DFT results

- N2 Sn1 Zn1 (Cm): rev-vdW-DF2 (remark: doubtful: it includes the strain energy of another functional's geometry) ΔE vs. Pna21 order 112.8 meV per atom